Simulation summary

We ran PBEsol on Ba3Pt4Al4 (space group Cmcm) (r2SCAN structure, axes b < a < c) and found that its G/A (ballistic) across (111) is 0.264 ×10¹⁵ S/m².
When C49 HfSi2 (space group Cmcm) is calculated with TASK (remark: not checked against measurements), the G/A (ballistic) across (111) is 0.364 ×10¹⁵ S/m² and the direction-averaged specific Sharvin conductance is 0.324 ×10¹⁵ S/m².
When LaPdHg (space group P-62m) (r2SCAN structure) is calculated with HSE06, the G/A (ballistic) across (0001) is 0.532 ×10¹⁵ S/m², the G/A (ballistic) across (10-10) is 0.329 ×10¹⁵ S/m², the G/A (ballistic) across (11-20) is 0.330 ×10¹⁵ S/m² and the G/A (ballistic) across (10-11) is 0.496 ×10¹⁵ S/m².
We ran HSE06 on ZrCoP (space group Pnma) (r2SCAN structure, axes b < a < c) (remark: its Fermi surface is small, so slight doping could change this greatly) and found that its G/A (ballistic) across (001) is 0.0423 ×10¹⁵ S/m², its G/A (ballistic) across (100) is 0.0371 ×10¹⁵ S/m², its G/A (ballistic) across (010) is 0.0617 ×10¹⁵ S/m², its G/A (ballistic) across (110) is 0.0574 ×10¹⁵ S/m², its G/A (ballistic) across (101) is 0.0420 ×10¹⁵ S/m² and its G/A (ballistic) across (011) is 0.0584 ×10¹⁵ S/m².